Computed values

According to r²SCAN, Ti5Ge4 (space group Pnma) has an electronic DOS at the Fermi energy of 0.52 per eV per atom.